Computed values

gas-phase reaction [BMe2(OEt)]2 → 2 BMe2(OEt) by ωB97M-V//PBE0-D3(BJ) (remark: not checked against measurements) => dissociation enthalpy ΔH at 298 K 28.2 kJ mol⁻¹, Gibbs free energy change of the reaction at 298 K and 1 bar -41 kJ mol⁻¹, Gibbs free energy change of the reaction at 500 K and 1 bar -86 kJ mol⁻¹, Gibbs free energy change of the reaction at 700 K and 1 bar -129 kJ mol⁻¹
gas-phase reaction [Ti(NHMe)4]2 → 2 Ti(NHMe)4 by ωB97M(2)//PBE0-D3(BJ) (remark: not checked against measurements) => dissociation enthalpy ΔH at 298 K 130.6 kJ mol⁻¹
the gas-phase reaction Cu2Cl2 → 2 CuCl by r2SCAN+rVV10//PBE0-D3(BJ) (remark: not checked against measurements) => ΔH_diss at 298 K 228.2 kJ mol⁻¹
gas-phase reaction [HfMe4]2 → 2 HfMe4 by ωB97M(2)//PBE0-D3(BJ) (remark: not checked against measurements) => dissociation enthalpy ΔH at 298 K 53.8 kJ mol⁻¹
gas-phase reaction [InCl2(NMe2)]2 → 2 InCl2(NMe2) by ωB97M(2)//PBE0-D3(BJ) (remark: not checked against measurements) => dissociation enthalpy ΔH at 298 K 257.1 kJ mol⁻¹
gas-phase reaction [AlH2(NEtMe)]2 → 2 AlH2(NEtMe) by r2SCAN-D4//PBE0-D3(BJ) (remark: not checked against measurements) => dissociation enthalpy ΔH at 298 K 231.5 kJ mol⁻¹
the gas-phase reaction [La(vinyl)3]2 → 2 La(vinyl)3 by r2SCAN-D4//PBE0-D3(BJ) (remark: not checked against measurements) => dissociation enthalpy ΔH at 298 K 184.0 kJ mol⁻¹
gas-phase reaction [CoI2]2 → 2 CoI2 by ωB97M-V//PBE0-D3(BJ) (remark: not checked against measurements; spin-contaminated; a ground state's spin is unsure; spin-orbit coupling is treated only roughly) => dissociation enthalpy ΔH at 298 K 131.8 kJ mol⁻¹, Gibbs free energy change of the reaction at 298 K and 1 bar 87 kJ mol⁻¹, Gibbs free energy change of the reaction at 500 K and 1 bar 54 kJ mol⁻¹, Gibbs free energy change of the reaction at 700 K and 1 bar 20 kJ mol⁻¹
gas-phase reaction [Ga(OtBu)]2 → 2 Ga(OtBu) by CCSD(T)//PBE0-D3(BJ) (remark: not checked against measurements) => dissociation enthalpy ΔH at 298 K 118.3 kJ mol⁻¹
the gas-phase reaction [Be(NEt2)2]2 → 2 Be(NEt2)2 by r2SCAN-D4//PBE0-D3(BJ) (remark: not checked against measurements) => dissociation enthalpy ΔH at 298 K 199.8 kJ mol⁻¹
gas-phase reaction [V(NH2)4]2 → 2 V(NH2)4 by ωB97M-V//PBE0-D3(BJ) (remark: not checked against measurements; spin-contaminated; a ground state's spin is unsure) => dissociation enthalpy ΔH at 298 K 73.7 kJ mol⁻¹, Gibbs free energy change of the reaction at 298 K and 1 bar 14 kJ mol⁻¹, Gibbs free energy change of the reaction at 500 K and 1 bar -29 kJ mol⁻¹, Gibbs free energy change of the reaction at 700 K and 1 bar -72 kJ mol⁻¹
gas-phase reaction [Zn(SH)2]2 → 2 Zn(SH)2 by ωB97M(2)//PBE0-D3(BJ) (remark: not checked against measurements) => dissociation enthalpy ΔH at 298 K 101.5 kJ mol⁻¹
the gas-phase reaction [Ag(Me-amd)]2 → 2 Ag(Me-amd), Me-amd: N,N'-dimethylacetamidinato by ωB97M(2)//PBE0-D3(BJ) (remark: not checked against measurements) => dissociation enthalpy ΔH at 298 K 314.1 kJ mol⁻¹
gas-phase reaction [AlCl2(OAc)]2 → 2 AlCl2(OAc) by ωB97M-V//PBE0-D3(BJ) (remark: not checked against measurements) => dissociation enthalpy ΔH at 298 K 151.3 kJ mol⁻¹, Gibbs free energy change of the reaction at 298 K and 1 bar 93 kJ mol⁻¹, Gibbs free energy change of the reaction at 500 K and 1 bar 51 kJ mol⁻¹, Gibbs free energy change of the reaction at 700 K and 1 bar 9 kJ mol⁻¹
the gas-phase reaction [AlCl2(OMe)]2 → 2 AlCl2(OMe) by r2SCAN-D4//PBE0-D3(BJ) (remark: not checked against measurements) => dissociation enthalpy ΔH at 298 K 287.7 kJ mol⁻¹
gas-phase reaction [GaH2(NEt2)]2 → 2 GaH2(NEt2) by ωB97M(2)//PBE0-D3(BJ) (remark: not checked against measurements) => dissociation enthalpy ΔH at 298 K 197.6 kJ mol⁻¹
the gas-phase reaction [Cu(iPr-fmd)]2 → 2 Cu(iPr-fmd), iPr-fmd: N,N'-diisopropylformamidinato by ωB97M(2)//PBE0-D3(BJ) (remark: not checked against measurements; the functionals disagree widely) => dissociation enthalpy ΔH at 298 K 492.0 kJ mol⁻¹
gas-phase reaction B2H6 → 2 BH3 by CCSD(T)//PBE0-D3(BJ) (remark: not checked against measurements) => dissociation enthalpy ΔH at 298 K 160.9 kJ mol⁻¹
gas-phase reaction [GaH2(NH2)]2 → 2 GaH2(NH2) by r2SCAN-D4//PBE0-D3(BJ) (remark: not checked against measurements) => dissociation enthalpy ΔH at 298 K 191.8 kJ mol⁻¹
the gas-phase reaction [GaCl2(NEt2)]2 → 2 GaCl2(NEt2) by PBE0-D3(BJ) (remark: not checked against measurements) => dissociation enthalpy ΔH at 298 K 236.8 kJ mol⁻¹, ΔS of reaction at T = 298 K and p = 1 bar 244 J/(mol K)
the gas-phase reaction [AlH3]2 → 2 AlH3 by PBE0-D3(BJ) (remark: not checked against measurements) => dissociation enthalpy ΔH at 298 K 155.5 kJ mol⁻¹, ΔS of reaction at T = 298 K and p = 1 bar 139 J/(mol K)
gas-phase reaction [ZnMe(NMe2)]2 → 2 ZnMe(NMe2) by CCSD(T)//PBE0-D3(BJ) (remark: not checked against measurements) => dissociation enthalpy ΔH at 298 K 143.5 kJ mol⁻¹
gas-phase reaction [IrCl(PF3)2]2 → 2 IrCl(PF3)2 by r2SCAN-D4//PBE0-D3(BJ) (remark: not checked against measurements) => dissociation enthalpy ΔH at 298 K 187.6 kJ mol⁻¹
gas-phase reaction W2Cl10 → 2 WCl5 by RPBE//PBE0-D3(BJ) (remark: not checked against measurements; spin-orbit coupling is treated only roughly; a ground state's spin is unsure) => ΔH_diss at 298 K -17.1 kJ mol⁻¹